* Fe3Pd2Pt (Cmmm): MACE-MPA-0 (machine-learned potential) bulk modulus 180 GPa
* C4TaTi2W (P2/m): DFT-HSE06 calculated band gap 0.00 eV
* Hf2ZrS4Se2 (Cm): vdW-DF3-opt1 energy of mixing from Hf3S4Se2 and Zr3S4Se2 in the P31m structure 0.403 meV/atom
* Mo5Nb2Ta (I4/mmm): DFT-HSE06 energy of formation -0.14 eV/atom
* CdSn3Te4 (P4/mmm): PET-OMat-S (machine-learned potential) energy of formation -0.29 eV/atom
* ordered BaSe0.75Te0.25 (I4/mmm): DFT-PBEsol (remark: without LO-TO splitting) top optical phonon 133 cm-1
* YScIn2N4 (C2/m), -2.4% biaxial strain in the (001) plane: DFT-PBEsol volume 12.3 Å³/atom
* Cd2SSe3Zn2 (R3m): MACE-MPA-0 (machine-learned potential) (remark: without LO-TO splitting) top optical phonon 271 cm-1
* quaternary Heusler CoCrFeGa (F-43m): DFT (LDA) energy of formation -0.14 eV/atom
* CoMoN2 (P63mc): WC net moment 0.59 μB/atom
* MoS2Se2V (P3m1), at 1 gigapascals: rVV10 density of states within about 0.2 eV of the Fermi level 0.281 states/eV per atom, spin polarisation near the Fermi level -55.15 %, largest spin moment on one atom 0.772 μB
* Cu3S3TaTe (R3m), [0001]–[1-100] shear strain: +2.25%: DFT-r2SCAN lowest optical phonon at the zone centre (negative if imaginary) 79.04 cm⁻¹